First-principles data

cubic TiTaMoIr(110) (space group F-43m), t_film = 8.9 Å; r2SCAN; calculated bandgap: 0.00 eV
Bi3SbSe6 (space group P21/m), (010) surface, 4.1 Å film; HSE06; calculated bandgap: 2.19 eV
triclinic FeCo2Ni2 (space group P-1); PBEsol+DMFT; calculated bandgap: 0.00 eV
tetragonal Hf4CuZn3(110) (space group P4/mmm), t_film = 11.4 Å; r2SCAN; calculated bandgap: 0.00 eV
hexagonal MgCuAs(10-10) (space group P63mc), t_film = 7.1 Å; HSEsol; calculated bandgap: 0.54 eV
thortveitite-type manganese pyroarsenate(110), t_film = 15.7 Å; HSE06 (remark: not the ground state); calculated bandgap: 3.10 eV
tetragonal Cs4RuO4(100) (space group I4/m), t_film = 12.8 Å; HSE06 (remark: not the ground state); calculated bandgap: 1.46 eV
Ca2AuBi (space group Fm-3m); HSE12 (remark: doubtful: the gap is so narrow that the bands may be crossed or inverted); calculated bandgap: 0.04 eV
tetragonal CoNi5Cu4 (space group P4/mmm); WC; calculated bandgap: 0.00 eV
tetragonal LaIrRhSb2 (space group P4/nmm); r2SCAN; calculated bandgap: 0.00 eV
monoclinic PtNiCu6 (space group C2/m); PBEsol; calculated bandgap: 0.00 eV
tetragonal Nb2AlW12 (space group I4/m); r2SCAN; calculated bandgap: 0.00 eV
tetragonal Rh2Pd(100) (space group I4/mmm), t_film = 6.7 Å; HSE06; calculated bandgap: 0.00 eV
Cr8Ru5, (10-11)-oriented film, t ≈ 8 Å, outermost Cr atoms replaced with Mo; HSE06; calculated bandgap: 0.00 eV
Ruddlesden-Popper Ba2ZrO4 (space group I4/mmm), (100) surface, 8.3 Å film; HSE06; calculated bandgap: 3.80 eV
tetragonal Y5Ru4Ni (space group P4/mmm); r²SCAN+rVV10; calculated bandgap: 0.00 eV